According to r2SCAN with HSE06 band edges, substitutional Ir on the Mg site (Ir(Mg)) in rutile MgF2 (No. 136) (remark: such peaks were too low in GaN) has an emission peak if radiative (hole capture at charge 0) of 3.25 eV. According to r2SCAN on HSE06 geometries, substitutional Cl on the O site complexed with substitutional F on the O site (Cl(O)–F(O)) in corundum (Al2O3) (charge -1, spin 1/2, about C1 symmetry, nucleus: Al with 5 O at 1.83 to 2.23 Å, 2.44 Å from the atom with the most spin) (remark: this charge is never the stable one; the isotropic part lacks core polarization) has an isotropic ²⁷Al hyperfine coupling a of 781 MHz and an axial ²⁷Al hyperfine coupling b (A∥ = a + 2b) of 28.3 MHz. At the harmonic transition-state theory on rev-vdW-DF2 level, the rearrangement of Hf(NH2)Cl4* into Hf(HCl)(NH)Cl3* on the Hf/N termination of HfN(100) (remark: this method missed its lab check on barriers; no saddle was found on the path) shows a log10 of the forward rate constant in s⁻¹ (200 °C) of -3.6, a log10 of the forward rate constant in s⁻¹ (300 °C) of -0.4 and a log10 of the forward rate constant in s⁻¹ (400 °C) of 1.9. At the r2SCAN on HSE06 geometries level, substitutional Ni on the Sn site (Ni(Sn)) in cassiterite (SnO2) (charge -1, spin 3/2, about D2h symmetry, nucleus: Sn with 6 O at 2.06 to 2.07 Å, 5.74 Å from the atom with the most spin, mean of 8 alike) (remark: the ground state is unsure; the isotropic part lacks core polarization) shows an isotropic ¹¹⁹Sn hyperfine coupling a of 1.88 MHz and an axial ¹¹⁹Sn hyperfine coupling b (A∥ = a + 2b) of -0.14 MHz. According to r2SCAN with semicore states, an In atom (bonded to 5 O at 2.06 to 2.29 Å) in amorphous In-Zn mixed oxide with a molar In-to-Zn ratio of 1:2 (defect-free, quenched sample 4) (remark: such values missed their lab check, which had only other elements; a learned potential made the glass) has a quadrupole coupling C_Q of ¹¹⁵In of -76 MHz. At the DFT-r2SCAN level, P substituting for Ni at the Σ3 (111)[1-10] symmetric tilt grain boundary in fluorite NiSi2 (one solute atom per 0.88 nm²) (remark: not checked against measurements; the solute relaxes over 1 Å off that site) shows a segregation energy from a substitutional site in bulk NiSi2 (negative if bound) (most stable site) of -1.87 eV. At the PBEsol on HSE06 geometries level, Se on As's site next to a vacancy of Ga in zinc-blende GaAs (F-43m) (charge 0, spin 1, about Cs symmetry, nucleus: Ga with 4 As at 2.46 to 2.48 Å, 4.52 Å from the atom with the most spin, mean of 2 alike) (remark: the ground state is unsure) shows a net spin on the atom (in its Voronoi cell) of 0.025 electrons. At the r2SCAN with HSE06 band edges level, substitutional Pt on the Ce site (Pt(Ce)) in cubic CeO2 (in the growth that favours it most, with chemical potentials relative to the elements of 0 eV for Pt and -8.97 eV for Ce) (remark: not checked against measurements) shows a formation energy with Fermi level at valence band top (charge +5) of -1.94 eV, a formation energy with Fermi level at valence band top (charge +4) of -1.47 eV, a formation energy with Fermi level at valence band top (charge +3) of -0.81 eV, a formation energy with Fermi level at valence band top (charge +2) of 0.18 eV, a formation energy with Fermi level at valence band top (charge +1) of 1.61 eV and a formation energy with Fermi level at valence band top (charge 0) of 2.60 eV. According to r2SCAN+rVV10, the reaction O-SbBr2* + H2O → O-SbBr(OH)* + HBr (co-reactant's ligand exchange; following O-H* + SbBr3 → O-SbBr2* + HBr; the grafted Sb is bonded to one O of the surface) on hydroxylated α-cristobalite SiO2(101) with 4.9 single silanols per nm² (1.63 nm² cell) has a length of the new Sb-O bond in the product of 1.94 Å and a length of the new H-O bond in the product of 0.98 Å. According to HISS, an S vacancy with added 2 F near the interface of amorphous HfO2 on monolayer WS2 (1.5 Å into the monolayer WS2 from interface 1) (remark: one site in one model; a metastable level in HSE06; includes a wider rearrangement of the stack; involves a charge at which the stack's own anions bond to each other; the same calculation in HSE06 missed its lab check) has a transition level above valence band of monolayer WS2 (+2/+1) of 0.79 eV. At the r2SCAN+rVV10//rev-vdW-DF2 level, the reaction SiBr3Cl* → SiBr2Cl* + Br* on Mo/Si-terminated tetragonal MoSi2(110) (remark: not checked against measurements) shows a reaction energy (each species adsorbed separately) of -0.59 eV. At the PBE0-D3(BJ)//ωB97X-D3(BJ) level, an intermediate of the gas-phase ligand exchange HfF4 + Ga(CH3)3 → Hf(CH3)F3 + Ga(CH3)2F (singlet, with both the old and the new bonds) (remark: not checked against measurements) shows an enthalpy at 298 K relative to the separated reactants of -38.3 kJ/mol. According to r2SCAN + a Boltzmann size-effect model, YCoSi2 (Cmcm) ((111) top surface, current in that plane and perpendicular to [10-1], single crystal with fully diffuse surfaces) (remark: not checked against measurements; its bulk resistivity comes from a calculation that missed its lab check) has a square-wire resistivity at 295 K (5 nm wide) of 158 μΩ cm, a square-wire resistivity at 295 K (10 nm wide) of 113 μΩ cm and a square-wire resistivity at 295 K (20 nm wide) of 91.8 μΩ cm. According to DFT-r2SCAN, S on O's site in monoclinic HfO2 (P21/c) (charge +4, on the O site with 3 Hf at 2.04 to 2.14 Å, atom: S with 2 O at 1.63 to 1.68 Å and 4 Hf at 2.51 to 3.25 Å, part of the defect) (remark: metastable, as the same atoms form a lower defect) has a Bader charge of S (ground state) of 1.00 e. At the r2SCAN+rVV10 level, lone cadmium adatom on suspended monolayer 1H-MoSe2 with one oxygen dopant replacing an Se atom of the upper face (at the transition state for passing through) shows a shortest Cd-Mo distance of 2.56 Å and a deformation energy of the sheet of 5.77 eV. At the DFT-r2SCAN level, Ni diffusing by the vacancy mechanism in cubic Al2Pt (No. 225) (on Al's site, paired with a vacancy of Al, rich limits set by the pure elements or spontaneous vacancies, ignoring other compounds) (remark: this method missed its lab check; diffusion in real samples may be far faster) shows an activation energy of diffusion with equilibrium vacancies (Pt-rich) of 1.96 eV and an activation energy of diffusion with equilibrium vacancies (Al-rich) of 3.41 eV. At the LAK on r2SCAN geometries level, an H atom (of a hydroxyl; nearest O at 1.016 and 1.58 Å; its O has Ga at 1.87 Å (which has 4 O), Ga at 1.89 Å (5 O)) at interstitial H (charge +1; as a hydroxyl; nearest metals Ga at 2.3 Å, Ga at 2.6 Å, In at 2.7 Å, Ga at 2.8 Å and In at 3.0 Å) in amorphous indium gallium zinc oxide with an atomic ratio of In:Ga:Zn = 1:2:1 (remark: such values missed their lab check, which had only other elements; a learned potential made the glass) shows a quadrupole coupling C_Q of ²H of 0.155 MHz and a field-gradient asymmetry η of 0.12. According to PBEsol on r2SCAN geometries, substitutional La on the Ru site (La(Ru)) in cubic TiRu (No. 221) (rich limits set by the pure elements or spontaneous vacancies, ignoring other compounds) (remark: not checked against measurements; may not be converged with the cell's size) has a solution energy (Ru-rich, La from bulk La) of 5.33 eV and a solution energy (Ti-rich, La from bulk La) of 3.82 eV. According to r2SCAN+rVV10 on rev-vdW-DF2 geometries, an ordered monolayer of the carboxylic acid C11H5F17O2 (R-COOH → RCOO* + H*, R = 1H,1H,2H,2H-perfluorodecyl, H* on a surface anion) on pristine (110) surface of rutile GeO2 (3.74 molecules per nm², 2 per cell) (remark: this kind of calculation missed its lab check; sensitive to the slab's thickness; such changes were mostly too negative) has a change in work function on coating (the step in the vacuum level, with no band bending) of -0.50 eV. At the LC-ωPBE-D3(BJ)/SMD//B3LYP-D4 with no outer waters level, the electrode reaction [MoOCl2(OH)3]²⁻ + H⁺ + e⁻ = [MoCl2(OH)4]²⁻ (aq) (remark: the same calculation in ωB97M-V/SMD missed its lab check; the method's mean absolute error on like measurements is 0.44 V) shows a standard reduction potential vs SHE of 0.08 V. According to PW6B95-D3(BJ)//ωB97X-D3(BJ), the gas-phase protolysis IrF6 + (CH3)2NNH2 → Ir(CH3N(CH3)NH)F5 + HF (remark: the same calculation in ωB97M-V missed its lab check on activation energies; strong spin-orbit coupling is left out) has an activation enthalpy at 298 K (from separated reactants, doublet path) of -7.1 kJ/mol. At the DFT-HSE06 level, an O vacancy near the interface of orthorhombic HfO2(100) on amorphous SiO2 (0.3 Å into the orthorhombic HfO2 from interface 1, total charge 0, reaction: the O vacancy + H2 → 2 H on its cations) (remark: one path at one site in one model; the bonds that change differ from those named; not checked against measurements) shows an energy of the initial state relative to the neutral site alone and H2 in the gas of 0.21 eV, an energy of the transition state relative to the neutral site alone and H2 in the gas of 1.64 eV and an energy of the final state relative to the neutral site alone and H2 in the gas of -0.27 eV. At the DFT-HSE06 level, substitutional vanadium on the Y site in YAG (Al5Y3O12) (No. 230) (remark: this method missed its lab check on levels) shows an emission width at 300 K (hole capture at charge -1) of 0.72 eV. According to optB88-vdW//rev-vdW-DF2, the H abstraction step Mo((CH3)3CN)2Cl2* → Mo(CH3C(CH2)(CH3)N)((CH3)3CN)Cl2* + H* on molybdenum(110) at an O precoverage of 11.4 nm⁻² (1.75 nm² cell) (remark: the same calculation in rev-vdW-DF2 missed its lab check on clean surfaces' barriers; the layer has a lower arrangement that the search missed; the barrier may be too high, as the path starts above the reactants' lowest state; the layer rearranges into a higher form than its reference, and a lower one may exist) has an energy of the transition state relative to the gas-phase reactant of -0.45 eV and an energy of the transition state less that on the clean surface, both relative to the gas of 4.28 eV.